{"formula": "an isolated pair of neutral Co and W atoms", "case": "lowest electronic state found, relative to the separate atoms", "xc": "scalar-relativistic CCSD(T)", "remark": "not checked against measurements", "interaction energy ΔE_int at 0.3 Å [eV]": 10879.7, "interaction energy ΔE_int at 0.35 Å [eV]": 7187.6, "interaction energy ΔE_int at 0.8 Å [eV]": 386.3, "interaction energy ΔE_int at 0.9 Å [eV]": 220.2}
{"formula": "diamond cubic Si", "sg": "Fd-3m", "case": "C on Si's site next to interstitial C, charge 0, spin 1, about D2d symmetry", "xc": "DD-PBE0 on HSE06 geometries", "remark": "such values missed their lab check; not corrected for spin contamination", "axial ZFS DSS from the spin-spin interaction alone [MHz]": -383, "magnitude of the transverse zero-field splitting from dipolar spin-spin coupling alone [MHz]": 0.00}